DFT results

We ran r2SCAN on monoclinic Cu$_{4}$Zn$_{3}$ [C2/m] and found that its calculated density is 8.69 g/cm^3, its atomisation energy per atom is 2.95 eV/atom and its Fermi-level density of states is 0.261 per eV per atom. When orthorhombic CuPa$_{2}$O$_{6}$ [Cmce] is calculated with r2SCAN, the ΔH$_{f}$ is -3.2 eV/atom. When tetragonal La$_{4}$Mo$_{2}$O$_{9}$ [I$\bar{4}$] is calculated with PBE, the volume per atom is 16 Å³ per atom. When orthorhombic K$_{5}$Pb$_{3}$As$_{3}$ [Pnma] is calculated with HSE06, the calculated electronic band gap is 1.2 eV. When tetragonal Ta$_{4}$WC$_{5}$ [I4/m] is calculated with PBE, the calculated electronic band gap is 0.0 eV. When LiVNi2Sb2 [R3m] is calculated with PBEsol, the ΔH$_{f}$ is -0.4 eV/atom. When orthorhombic YTaN$_{3}$ [Pbam] is calculated with r2SCAN, the ΔH$_{f}$ is -1.4 eV/atom. We ran HSE06 on cubic Rb$_{2}$PbZnF$_{6}$ [Fm$\bar{3}$m] and found that its calculated smallest direct gap is 6.27 eV, its calculated density is 5.20 g/cm^3 and its formation energy ΔE$_{cp}$ relative to the most competing phases is 19 meV/atom.